DFT results

- amorphous In-Ga-Zn oxide (In:Ga:Zn = 4:2:3), O atom (bonded to 1 In and 2 Ga; 2.68 Å from the defect) at interstitial H (charge -1; as a hydroxyl; nearest metals Zn at 2.3 Å, Ga at 2.3 Å, Zn at 2.6 Å, Zn at 2.7 Å and In at 2.7 Å): LAK on r²SCAN geometries (remark: such values missed their lab check; a learned potential made the glass; metals trap two of the electrons, and in HSE06 such forms are almost never as stable as charge +1) quadrupole coupling C_Q of ¹⁷O 4.55 MHz
- zinc-blende SiGe (F-43m), C on Si's site next to a vacancy of Si, an ordered alloy, charge +1, spin 1/2, about Cs symmetry, nucleus: Si with 4 Ge at 2.40 to 2.41 Å, 6.12 Å from the atom with the most spin, mean of 2 alike: HSE06 (remark: sensitive to the k-mesh; the isotropic part lacks core polarization) isotropic ²⁹Si hyperfine coupling a -9.01 MHz, axial ²⁹Si hyperfine coupling b (A∥ = a + 2b) -1.76 MHz
- a shorted capacitor of wurtzite AlN (0001) between Ag(111) electrodes, 8 cation planes thick, fcc Ag strained to fit the film, abrupt single-domain model, planes counted from the interface that the polarization points away from: r²SCAN+rVV10 (remark: not checked against measurements; the electrode is strained by up to 5.3%; an electrode reconstructed) density of states at the Fermi level in cation plane 7 0.0032 per eV per cation, density of states at the Fermi level in cation plane 8 0.025 per eV per cation
- gas-phase dissociative ionization e⁻ + Mo(acac)2 → Mo(acac)⁺ + acac + 2 e⁻, acac: acetylacetonato: PBE0-D3(BJ)//ωB97X-D3(BJ) (remark: not checked against measurements) thermochemical threshold energy at 0 K 10.76 eV
- Cu2O(100) with 5.6 bridging OH/nm² (model of native copper oxide), reaction EtOH → OEt* + H* (by O-H scission; EtOH = ethanol), 1.43 nm² cell, gas at 10 Pa: transition-state theory on HSE06-D3(BJ)//r²SCAN+rVV10 (remark: r2SCAN+rVV10 missed its lab check on sticking probabilities; the product can fall back, so it assumes a further step that takes 1 s; with estimated vibrations) log10 of the net rate per site in s⁻¹, ignoring competing reactions (150 °C) -4.7, log10 of the net rate per site in s⁻¹, ignoring competing reactions (250 °C) -6.4, log10 of the net rate per site in s⁻¹, ignoring competing reactions (350 °C) -7.6, log10 of the net rate per site in s⁻¹, ignoring competing reactions (450 °C) -8.4
- hexagonal tantalum(III) nitride (P-6m2, #187), Mo in solid solution, rich limits set by the pure elements or spontaneous vacancies, ignoring other compounds: optB86b-vdW on r²SCAN geometries (remark: the same calculation in r2SCAN missed its lab check) equilibrium activation energy of diffusion by Ta vacancies, from its most stable site (Ta-rich) 7.09 eV, equilibrium activation energy of diffusion by Ta vacancies, from its most stable site (N-rich) 4.42 eV
- one additional Cl atom incorporated in an amorphous Ti42Si8N50 matrix, in one cell, at the most stable site, with nearby atoms Ti 2.45, Ti 2.47, Ti 2.49, N 2.73, N 2.75, N 2.77, Ti 3.01 Å away, without zero-point energy: RPBE on rescaled r²SCAN geometries (remark: not checked against measurements; a most stable site has a host atom moved to another place, and a lower one may have been missed; a learned potential made the glass) solution energy at the most stable site (per atom, from Cl2 gas) -0.48 eV
- cubic Al1 As4 In3 (P-43m, #215), Mo_Al defect, an ordered alloy, with the pure elements as reservoirs: r²SCAN+rVV10 with HSE06 band edges (remark: not checked against measurements) formation energy with Fermi level in mid gap 2.51 eV, most stable charge with Fermi level in mid gap 1 e